First-principles data

## non-crystalline SiO2, reaction Si-O + HF → Si-F + H-O of one molecule with one Si-O bond, product of attack on a representative 1.62 Å Si–O bond, attacked Si initially coordinated by 4 O, leaving O by 2 Si at 128° to that bond
r2SCAN+rVV10 results
remark: a learned potential made the glass
distance between the attacked Si and the leaving O: 2.53 Å
Si···F separation of the attacked centre and the guest molecule's F: 1.59 Å
distance between the F of the molecule and the transferred H: 2.66 Å
interatomic distance between the departing O and the migrating H: 0.97 Å

## porous organosilicate glass (SiCOH) with two methyl groups to three Si (modelled as Si27C18O45H54), reaction Si-O + H2O → Si-OH + H-O of one molecule with one Si-O bond, at one 1.63 Å bond picked for a low product, with the attacked Si bonded to 3 O and 1 C, and the leaving O to 2 Si at an angle of 160° to the bond, in the product
r2SCAN+rVV10 results
remark: the glass is a bond-switching model
distance between the attacked Si and the leaving O: 4.17 Å
Si···O separation of the attacked centre and the guest molecule's O: 1.64 Å
distance between the O of the molecule and the transferred H: 1.77 Å
interatomic distance between the departing O and the migrating H: 0.98 Å

## amorphous SiO2 with one OH group per six Si atoms (Si36O75H6 model), reaction Si-O + HF → Si-F + H-O of one molecule with one Si-O bond, product of attack on a representative 1.61 Å Si–O bond, attacked Si initially coordinated by 4 O, leaving O by 2 Si at 156° to that bond
r2SCAN+rVV10 results
remark: the glass is a bond-switching model; the attacked bond doesn't fully break
distance between the attacked Si and the leaving O: 1.88 Å
Si···F separation of the attacked centre and the guest molecule's F: 1.68 Å
distance between the F of the molecule and the transferred H: 3.19 Å
interatomic distance between the departing O and the migrating H: 1.00 Å